Formula; Space group; Theory; Remark; Softest optical mode frequency at q = 0 (negative if unstable) [cm⁻¹]
tetragonal Mn5B2Ga; I4/mcm; SevenNet-0 (machine-learned potential); -; 65.71
rhombohedral IrCo2PdGa4; R-3m; DFT (PBEsol); -; 64.65
KGaSiS4; I-4; SevenNet-l3i5 (machine-learned potential); -; 68.79
UNiSb2; P4/nmm; PET-OMat-S (machine-learned potential); not the ground state; 22.05